Crystal  Space group  Theory  Dimensionless e-ph coupling constant
Na7Tl  Fm-3m, cubic  linear response in r2SCAN  0.36
eta-Ti3NiAl2O  -  linear response in r2SCAN  0.40
CaZrAs2  R-3m, rhombohedral  linear response in r2SCAN  0.17
PrPtSn  P-62m, hexagonal  linear response in r2SCAN  0.20
Y2ZrPd3Al3  Amm2, orthorhombic  linear response in r2SCAN  0.58
Sc3RuSi3  Pnma, orthorhombic  linear response in r2SCAN  0.47
La4P2Br3  P-3m1, trigonal  linear response in r2SCAN  0.39
La3Al4Si6  P-3m1  linear response in r2SCAN  0.38